| compound | space group | method | result |
|---|---|---|---|
| monoclinic C13H11BrN2O3S | #4 | r2SCAN+rVV10 | first-neighbor distance r(O–S) 1.44 angstrom; first-neighbor distance r(C–Br) 1.90 angstrom |
| tetragonal SrMgAu | #129 | r²SCAN | free-carrier plasma frequency 4.80 eV; Fermi velocity v_F (rms) 6.05 ×10⁵ m/s; product of resistivity and mean free path 14.5 ×10⁻¹⁶ Ω m²; lowest plasma frequency ω_p 3.47 eV; Drude plasma energy (maximum over directions) 5.35 eV; ρ_0λ along the best axis 11.9 ×10⁻¹⁶ Ω m² |